- H2/m-HfO2(-111) adsorption system, fluorinated surface with 18.3 fluorine atoms/nm², 0.76 intact molecules per nm²: r2SCAN+rVV10 (remark: the surface is metastable, as it has a lower form) shortest nonbonded distance from adsorbate H to surface Hf 3.15 Å, largest change in H-H bond length on adsorption 0.004 Å
- decomposition of chemisorbed or physisorbed CH3CHC to surface-bound CH3CC and H on Al/Co-terminated CoAl(110): r2SCAN+rVV10//rev-vdW-DF2 (remark: the same calculation in rev-vdW-DF2 missed its lab check; the slab's lower magnetic state isn't used) activation barrier from the adsorbed reactant 0.76 eV